The recoil ejection of Cl from the surface of initially clean asymmetric-dimer Ge(100)-p(2×2) with Cl added to a coverage of 3.1 × 10¹⁴ atoms/cm² (kick along the outward normal to the Cl atom, which has 1 Cl-Ge bond to the surface and is outermost, 1.28 nm² cell at 0 K, one trajectory after a recoil of 4.041 eV) was studied in r²SCAN molecular dynamics, where its greatest force pulling the Cl back equals 2.30 eV/Å, its rise of the Cl at the greatest force equals 0.58 Å, its angle of its flight from the normal (as the Cl comes clear) equals 18 degrees, its kinetic energy of its lateral motion (as the Cl comes clear) equals 0.05 eV, its kinetic energy of the slab (as the Cl comes clear) equals 0.16 eV and its largest displacement in the slab (as the Cl comes clear) equals 0.44 Å. Within r²SCAN+rVV10, S-substituted MgO(100) (2.8 O per nm² replaced, starting from the bare surface) (1.41 nm² cell) is found to have a shift of the vacuum level from the unmodified surface (against the potential deep in the slab) of 1.82 eV. The reaction Se-Se + HBr → Se-Br + H-Se of one molecule with one Se-Se bond in vitreous GeSe2 (at one 2.36 Å bond picked as typical, with the attacked Se bonded to 1 Ge and 1 Se, and the leaving Se to 1 Se and 1 Ge at an angle of 101° to the bond) was studied in transition-state theory on r²SCAN+rVV10 (remark: not checked against measurements; a learned potential made the glass; other bonds change too; may be several orders of magnitude too high; no tunnelling or back reaction), where its log10 of the rate constant in s⁻¹ (once the molecule is beside the bond, 25 °C) equals -9.6 and its log10 of the rate per bond in s⁻¹ (in equilibrium with the gas at 1 bar, 25 °C) equals -13.0. An O atom (of a hydroxyl; neighbours Ga at 1.83 Å (which has 4 O), Zn at 1.92 Å (4 O); H at 0.981 Å; 0.98 Å from the defect) at interstitial H (charge +1; as a hydroxyl; nearest metals Ga at 2.4 Å, Zn at 2.6 Å, Ga at 2.7 Å, Ga at 2.9 Å and Zn at 3.0 Å) in amorphous phase of In-Ga-Zn-O with 1:3:2 cation stoichiometry (1 eV broadening, energy scale calibrated to ZnO's measured peak) was studied in r²SCAN with a full core hole (remark: not checked against measurements; a learned potential made the glass), where its peak cross-section of the O K-edge absorption (1st of 2 peaks) equals 1.54 Mb and its peak cross-section of the O K-edge absorption (2nd of 2 peaks) equals 0.43 Mb.